Crystal & System & Theory & Outward dipole moment of the cell at the TS relative to the unreacted surface [e Å] & Hirshfeld charge of the reacting Si in the TS [e] & Hirshfeld charge of the reacting F in the TS [e] & Hirshfeld charge of the reacting O in the TS [e] & Hirshfeld charge of the reacting H in the TS [e] & Dipole moment change Δμ_z per cell (z pointing out of the surface, after minus before the step, any volatile product removed) [e Å] \\
\hline
Si(100)-(2×1):F with one F per dimer atom & etch step (*Si)2(*SiF)SiF + MeOH(g) → (*Si)2(*SiF)Si(OCH3) + HF(g) (MeOH replacing F), 1.18 nm² cell & r2SCAN+rVV10 & 0.69 & 0.17 & -0.25 & -0.10 & 0.14 & 0.33 \\